| crystal | system | method | remark | net s spin on the atom (in its PAW sphere) [electrons] | net p spin on the atom (in its PAW sphere) [electrons] | net d spin on the atom (in its PAW sphere) [electrons] |
|---|---|---|---|---|---|---|
| InGaZnO4 (amorphous, quench rate = 3 K/ps) | In atom (neighbours O at 2.15, 2.16, 2.19, 2.19, 2.26 and 2.35 Å; nearest metal In at 3.30 Å; 4.85 Å from the defect) at an O vacancy (charge +1; the missing O was bonded to 1 In, 1 Ga and 2 Zn; nearest metals In at 1.7 Å, Ga at 2.0 Å, Zn at 2.3 Å, Zn at 2.6 Å and Ga at 3.5 Å) | DFT-r2SCAN | a learned potential made the glass; this form is never the stable one in HSE06 | 0.002 | 0.000 | 0.000 |